We ran MACE-MPA-0 (machine-learned potential) on a neutral interstitial oxygen atom (O_{i}) in Al (relative to the pure elements, supercell of 27 atoms) and found that its formation energy is -4.01 eV.

When the (11-20) face of radium tungsten fluoride RaWF6 in R-3m (film 11.4 angstroms in thickness) is calculated with PET-MAD-S 1.6 (machine-learned potential), the surface energy is 0.33 J m-2.